Calculated properties

| crystal | space group | case | theory | remark | result |
|---|---|---|---|---|---|
| Cd₂Pb₂S₃Te | Cm | - | r2SCAN | - | calculated smallest direct gap 1.318 eV |
| Hf-Pt-Zn compound HfPt₉Zn₂ | P4/mmm | Au at the Pt position (AuPt) (site 3 of 4), 1 in every 18 substituted | r2SCAN | - | density of states within about 0.4 eV of the Fermi level 0.625 states/eV per atom |
| Mg-La-Ga compound MgLa₂Ga₂ | P4/mbm | Zn at the Ga position (ZnGa), 1 in every 12 substituted | MACE-MPA-0 (machine-learned potential) | - | substitution energy 0.71 eV |
| palladium platinum nickel sulfide (PdPt₂NiS₈) | C2/m | - | LDA | doubtful: it includes the strain energy of another functional's geometry | energy of mixing from Pt3NiS8 and Pd3NiS8 in the R-3m structure -0.456 meV/atom |
| yttrium aluminum carbide (YAl₃C₃) | P6₃/mmc | Pb at the Al position (PbAl) (3-fold site), 1 in every 18 substituted | r2SCAN | doubtful | substitution energy 4.90 eV |
| Ni-Ag-Al compound Ni₄AgAl₅ | P4/mmm | neutral Ni on the Ag site (NiAg), 40-atom supercell, referenced to the pure elements | HSE06 | doubtful: it includes the strain energy of another functional's geometry | formation energy -0.77 eV |
| magnesium titanium carbide (MgTi₂C) | R3m | - | LDA | - | density of states within about 0.2 eV of the Fermi level 0.731 states/eV per atom; mean Fermi velocity 2.585 10⁵ m/s |
| Au | Fm-3m | - | r2SCAN | - | density of states within about 0.2 eV of the Fermi level 0.270 states/eV per atom; mean Fermi velocity 14.26 10⁵ m/s |
| Ru-Co-Cu compound RuCo₃Cu₂ | Amm2 | neutral Co vacancy (VCo) (next to 4 Co, 4 Cu and 4 Ru), 36-atom supercell, referenced to the pure elements | SevenNet-l3i5 (machine-learned potential) | - | formation energy 0.89 eV |
| Ba3Sr2Pt | - | (100) film, about 9 Å thick (on the ordered crystal's own axes) | HSE06 | - | density of states within about 0.2 eV of the Fermi level 0.750 states/eV per atom |
| ordered Mg₀.₅Zn₀.₅S(110) | I-42d | 7.8 Å thick layer | r2SCAN | - | ionization potential 6.54 eV |
| niobium cobalt antimonide (Nb₄Co₅Sb₅) | I-4 | Ti at the Nb position (TiNb), 1 in every 8 substituted | BLYP | doubtful | net spin moment of the cell 0.405 μB; largest spin moment on one atom 0.041 μB |
| ScCu6O8 | Fm-3m | - | HSE06 | - | density of states within about 0.4 eV of the Fermi level 0.322 states/eV per atom |
| CN₂Ta₃ | P-6m2 | Si at the C position (SiC), 1 in every 8 substituted | HISS | - | density of states within about 0.4 eV of the Fermi level 0.291 states/eV per atom |
| RuPtZnAl | F-43m | neutral Zn-on-Ru antisite, 32-atom cell, from the pure elements | LDA | doubtful: it includes the strain energy of another functional's geometry | formation energy 0.20 eV |
| Ba-Mg-In-Ga compound BaMgInGa₃ | P3m1 | - | MACE-MPA-0 (machine-learned potential) | - | bulk modulus 33 GPa |
| molybdenum aluminum sulfide (Mo₄AlS₈) | I-4m2 | (001) surface plane, 14.5 Å thick layer | LDA | - | density of states within about 0.2 eV of the Fermi level 0.531 states/eV per atom; largest spin moment on one atom 0.000 μB |
| Ru2IrCuAl2 | P4/mmm | - | r2SCAN | - | density of states within about 0.4 eV of the Fermi level 0.874 states/eV per atom |
| MgSiO3 post-perovskite | Cmcm | C substituting for O (site 2 of 2), 1 in 36 | mBEEF | doubtful: it includes the strain energy of another functional's geometry | substitution energy 8.31 eV |
| Cs₃PSe₇Sn | P-1 | neutral Se vacancy (VSe) (site 4 of 7), 24-atom supercell, referenced to the pure elements | LDA | doubtful: it includes the strain energy of another functional's geometry | formation energy 0.71 eV |
| calcium aluminum oxide (CaAl₂O₄) | P2₁/m | P at the O position (PO) (site 2 of 4), P doping level: 12.5% | optB88-vdW | doubtful | net spin moment of the cell 0.141 μB; largest spin moment on one atom 0.046 μB |
| ordered Rb₀.₈K₀.₂F | I4/m | - | rev-vdW-DF2 | doubtful | hole mass (harmonic mean over directions) 2.965 m_e |
| ScTlGeBr6 | P312 | (11-20) surface, 7.0 Å film | PBEsol | - | surface energy 0.13 J/m2 |
| Cd₃Hg₂SeTe₄(11-20) | R3m | 9.1 Å thick layer | HSE06 | - | surface energy 0.18 J/m2 |